1. NaAgGa2S4 in I-4: r2SCAN conduction-band effective mass 0.24 m0
2. Ba2PbNpO6 in C2/m, monoclinic: r2SCAN conduction-band effective mass 3.20 m0
3. V3OF11 in Pc, monoclinic: r²SCAN+U+rVV10 conduction-band effective mass 5.60 m0
4. ordered Cd0.2Zn0.8Se0.8S0.2 in Imm2, orthorhombic: r2SCAN conduction-band effective mass 0.14 m0
5. CsKPbCl4 in I4mm: r²SCAN+rVV10 conduction-band effective mass 0.47 m0
6. Ca8AuBi5 in I-4, tetragonal: r²SCAN+rVV10 conduction-band effective mass 1.30 m0
7. Ba2NbVS6 in C2/m, monoclinic: r2SCAN conduction-band effective mass 0.87 m0
8. NaCeScCl6 in C2/c, monoclinic: r²SCAN+U conduction-band effective mass 22.00 m0